Simulation summary

Sr2GdRuO6 (P21/c), neutral Gd-on-Sr antisite (Gd(Sr)), 40-atom cell, μi = μi(pure element); r²SCAN (remark: not the ground state; doubtful: it includes the strain energy of another functional's geometry); defect formation enthalpy ΔHf: -1.43 eV
MnPd7 (Fm-3m), neutral Mn vacancy defect (v(Mn)), Pd-rich environment, 32 atoms per supercell; r²SCAN (remark: not the ground state; doubtful); defect formation enthalpy ΔHf: 0.80 eV